Calculated properties

| Compound | Symmetry | Functional | Remark | Magnetization M [μB/atom] |
|---|---|---|---|---|
| KNaSO₄ | P31c | r2SCAN | - | 0.00 |
| 211 MAX phase Ta₂AlC | - | PBE | - | 0.00 |
| KMgP | P4/nmm | r2SCAN | - | 0.00 |
| Li2TiTeO6 | R3 | r2SCANh | - | 0.00 |
| Ti₃AlH (titanium aluminum hydride) | Pm3̄m | r2SCAN | - | 0.00 |
| ScCrWO6 | P42nm | r2SCAN | - | 0.00 |
| Bi₂Mn₂Se₅ (bismuth manganese selenide) | R3̄m | r2SCAN | - | 0.00 |
| CsBaYF₆ (cesium barium yttrium fluoride) | R3 | HSE06 | - | 0.00 |
| BaSb₂O₄ | C2/c | r2SCAN+rVV10 | - | 0.00 |
| MnNb2TeS3 | Pc | r2SCAN+rVV10 | - | 0.00 |
| K₂MnVCl₆ (potassium manganese vanadium chloride) | R3̄ | r2SCAN+U | - | 0.80 |
| CrMoCl₆ (chromium molybdenum chloride) | P3̄1m | r2SCAN+U+rVV10 | - | 0.00 |
| CaInAlTe4 | I-4 | r2SCAN+rVV10 | - | 0.00 |
| CdBrCl | P-3m1 | HSEsol | - | 0.00 |
| monoclinic Lu2O3 | C2/m | PBE | - | 0.00 |
| Zr2Mn3Fe | P63/mmc | r2SCAN | - | 0.72 |
| Ti4Fe3Co9 | Pm-3m | r2SCAN | - | 1.30 |
| MgRhIrH₆ (magnesium rhodium iridium hydride) | I4mm | PBEsol | - | 0.00 |
| stannite CFTS | - | PBE | - | 0.00 |
| tau-Ni₂₀AlB₁₄ | - | r2SCAN | - | 0.00 |
| iodine trifluoride | Pnma | r2SCAN+rVV10 | - | 0.00 |
| CdClF | Imma | r2SCAN | - | 0.00 |
| NaMn₂CrO₆ (sodium manganese chromium oxide) | P6₃/mcm | r2SCAN+U | the magnetic order is undecided | 0.90 |
| Ca₂HfMoO₆ (calcium hafnium molybdenum oxide) | P2₁/c | r2SCAN+U | - | 0.00 |
| TlTaSI₄ | C2 | r2SCAN+rVV10 | - | 0.00 |
| BaAlSiH | P3m1 | PBE | - | 0.00 |
| BaMg(CO3)2 | P63/m | r2SCAN | - | 0.00 |
| intermetallic UPd₂Al₂ | P4/nmm | r2SCAN | - | 0.00 |
| ZnMn₂(BO₃)₂ | P2₁2₁2 | r2SCAN | - | 0.00 |
| intermetallic NiPd₂Be₃ | P4/mmm | r2SCAN | - | 0.00 |
| KLaTaMoO₆ | C2/c | r2SCAN | - | 0.00 |
| scheelite-type lithium gadolinium tungstate | I4̄ | r2SCAN | - | 0.58 |